Simulation summary

m-Hf$_{0.5}$Zr$_{0.5}$O$_{2}$ (111) slab in vacuum (P21/c, 6 cation layers), alternating Hf/Zr cation planes, unpassivated, 2 La_Hf + 1 V_O per 49 Å² surface cell, dopants in the top cation layer; r²SCAN+rVV10 (remark: not checked against measurements); average ECN of La 5.9; average La bond length 2.428 Å; average Bader charge of La 2.17 e; nearest-neighbor La–La distance 3.88 Å; closest La-to-O-vacancy distance 2.05 Å; average bond vector change in regions remote from the dopants 0.01 Å